Q: What does HSEsol give for Ca2Ta2O7 (Fd-3m) (+1.6% uniaxial strain along [111])?
A: The theoretical electronic band gap is 3.69 eV.